Calculated properties

## tetragonal TiTaCo$_2$Al$_4$ (#99), V$_\text{Ti}^{0}$ defect, 32 atoms per supercell, pure elements as reference
HSE06 results
remark: doubtful: it includes the strain energy of another functional's geometry
formation energy: 3.14 eV

## monoclinic LuScTa$_2$O$_8$ (#5), Lu$_\text{i}^{0}$ defect, 24 atoms per supercell, pure elements as reference
MACE-MPA-0 (machine-learned potential) results
formation energy: 2.29 eV

## triclinic In$_5$GaSe$_3$S$_3$ (#1), Se$_\text{S}^{0}$ defect (site 3 of 3), 36 atoms per supercell, pure elements as reference
vdW-DF3-opt2 results
remark: doubtful: it includes the strain energy of another functional's geometry
formation energy: 0.22 eV

## trigonal HfZrTaS$_6$ (#149), Zr$_\text{i}^{0}$ defect, 27 atoms per supercell, pure elements as reference
rVV10 results
formation energy: -1.75 eV